First-principles data

When gaseous WO2Cl2 (name: dichlorodioxotungsten) is calculated with binary-encounter-Bethe (BEB) theory on G0W0 levels//ωB97X-D3(BJ) (remark: not checked against measurements), the 200 eV total electron ionisation (EI) cross-section is 10.8 Å², the 500 eV total electron ionisation (EI) cross-section is 6.48 Å² and the 1000 eV total electron ionisation (EI) cross-section is 3.97 Å².